Al1 Ir1 Pd1 Sc1 in F-43m
functional: DFT (r2SCAN)
states at the Fermi level per eV per atom of its element (Sc 3d): 0.44
states at the Fermi level per eV per atom of its element (Ir 5d): 0.45
states at the Fermi level per eV per atom of its element (Pd 4d): 0.32
states at the Fermi level per eV per atom of its element (Al 3p): 0.35